Calculated properties

aqueous [TiO(C5H7O2)2(H2O)] (distorted octahedral, singlet, ligand bound by 4 carbonyl O; ligand, in any protonation state: acetylacetonate) was studied in ωB97M-V/SMD//B3LYP-D4 with no outer waters, where its IAO partial charge of Ti equals 1.39 e, its mean intrinsic atomic orbital charge per acetylacetonate ligand equals -0.37 e, its oxo ligand charge (IAO) equals -0.69 e, its net charge of the inner-sphere water molecule in the intrinsic atomic orbital basis equals 0.05 e and its intrinsic atomic orbital (IAO) charge of the most positive hydrogen equals 0.414 e.
aqueous [Ti(H2PO4)(H3PO4)(OH)(H2O)3]²⁺ (octahedral, singlet, ligand bound by 2 phosphoryl O, protonated at phosphoryl O ×5; ligand, in any protonation state: phosphate) was studied in ωB97M-V/SMD//B3LYP-D4 with no outer waters, where its IAO partial charge of Ti equals 1.54 e, its net charge on the H2PO4 ligand from IAO population analysis equals -0.31 e, its net charge on the H3PO4 ligand from IAO population analysis equals 0.28 e, its net IAO charge on coordinated hydroxide equals -0.15 e, its ⟨q_IAO⟩ of the H₂O ligands equals 0.22 e and its intrinsic atomic orbital (IAO) charge of the most positive hydrogen equals 0.460 e.